Computed values

Task: estimate the SevenNet-0 (machine-learned potential) result for CuPbAs (P42/mmc, no. 131).
Answer: wavenumber of the lowest-lying optical phonon at the Brillouin zone centre (negative if imaginary) -84.06 cm⁻¹

Q: What does PET-OMat-S (machine-learned potential) give for antifluorite Mg2Ge (Fm-3m) (remark: without LO-TO splitting)?
A: The top zone-centre optical mode is 249 cm⁻¹.

Q: What does DFT (PBE) give for TiNb2N3 (C2/m, no. 12)?
A: The DOS near E_F (about ±0.4 eV) is 0.435 states/eV per atom.

Q: What does PET-OMat-S (machine-learned potential) give for Ta2Nb2WGe5 (R-3m, no. 166)?
A: The elastic tensor component C44 is 93.53 GPa, the Voigt-Reuss-Hill Poisson ratio ν_VRH is 0.395, the longitudinal sound velocity v_l (polycrystalline) is 4.322 km/s, the transverse wave speed c_T in a polycrystalline solid is 1.804 km/s and the Debye temperature from elastic constants is 231.3 K.

Q: What does DFT (PBE) give for KCoO2 (I-42d)?
A: The heat of formation is -1.2 eV atom⁻¹.

Q: What does DFT-LDA give for NbMoS2Se2 (P-6m2, no. 187) (under biaxial strain of +3% in the (0001) plane)?
A: The DOS near E_F (about ±0.2 eV) is 0.507 states/eV per atom.

Q: What does LAK give for a nanosheet of PbSe (-1% in-plane biaxial strain)?
A: The IP is 4.3 eV.

Task: estimate the HSE06@PBE result for Al3AsSb2 (P3m1).
Answer: calculated direct band gap 1.064 eV

Q: What does PET-OMat-S (machine-learned potential) give for CuMnRh2F12 (P-1, no. 2) (remark: not the ground state; without LO-TO splitting)?
A: The top zone-centre optical mode is 534 cm⁻¹.

Q: What does revPBE give for B1 LaP (remark: doubtful)?
A: The DOS near E_F (about ±0.2 eV) is 0.080 states/eV per atom.

Q: What does r2SCAN meta-GGA give for NbAg (P4/mmm, no. 123)?
A: The DOS near E_F (about ±0.2 eV) is 0.895 states/eV per atom, the average electron speed at the Fermi level is 5.594 10⁵ m/s and the relative total energy (Pmma phase taken as zero) is -4.16 meV per atom.

Q: What does DFT (PBEsol) give for Hf2SnSiO8 (Pm, no. 6)?
A: The electron effective mass m* is 0.43 m0.

Q: What does WC give for MnCoPt3Ni3 (P-4m2, no. 115)?
A: The net spin moment is 1.1 μB/atom.

Task: estimate the r²SCAN+rVV10 result for a nanosheet of GeAsSe.
Answer: conduction band minimum below the vacuum level 3.7 eV

Q: What does DFT (PBEsol) give for CoPd (Pmmn, no. 59) ((010)-plane biaxial strain: +1.5%, cell clamped out of plane)?
A: The mean distance to the closest neighbouring atom is 2.513 angstrom, the shortest Co nearest-neighbour distance is 2.496 angstrom and the maximum first-shell Co–neighbour separation r_max is 2.977 angstrom.

Q: What does r²SCAN+rVV10 give for PdTe2 (Pa-3)?
A: The wavenumber of the lowest-lying optical phonon at the Brillouin zone centre (negative if imaginary) is 62.04 cm⁻¹.

When BiTaO4 (phase not stated) is measured, the band gap is 2.6 eV.
Q: What does HSE06@PBE give for BiTaO4 (I41/amd)?
A: The calculated band gap E_g is 4.0 eV.

Experiment gives InSb (zincblende, F-43m) a shear modulus of 24.2 GPa (isotropic polycrystal average) and a Young's modulus of 61.9 GPa (isotropic polycrystal average).
Q: What does MACE-MPA-0+D3(BJ) (machine-learned potential) give for wurtzite InSb (P63mc)?
A: The Hill-averaged shear modulus G_H is 17.65 GPa, the E_Hill is 46.73 GPa, the elastic tensor component C11 is 68.61 GPa, the elastic tensor component C12 is 38.84 GPa, the elastic tensor component C13 is 25.10 GPa and the elastic tensor component C33 is 81.77 GPa.

Q: What does AM05+U give for CuSe (P42/mmc, no. 131)?
A: The wavenumber of the lowest-lying optical phonon at the Brillouin zone centre (negative if imaginary) is 96.86 cm⁻¹.

Task: estimate the MS2 result for CrHfN2 (P4/mmm, no. 123).
Answer: DOS near E_F (about ±0.2 eV) 0.300 states/eV per atom, average electron speed at the Fermi level 6.476 10⁵ m/s, spin polarisation of the electronic states near the Fermi level -8.05 % and max. atomic spin moment m_s 2.400 μ_B

Q: What does DFT-LDA give for RuCoCuAl (F-43m, no. 216)?
A: The net spin moment is 0.3 μB/atom.

Task: estimate the DFT (PBEsol) result for Al4PAs2Sb (I-42m, no. 121).
Answer: bulk modulus B_0 70 GPa

Q: What does DFT (PBEsol) give for beta-Zn2P2O7 (C2/m)?
A: The hole effective mass m_h* harmonically averaged over directions is 1.504 m0.

Task: estimate the PBE+U result for Ba3CoPtO6 (C2/c, no. 15).
Answer: net spin moment 0.3 μB/atom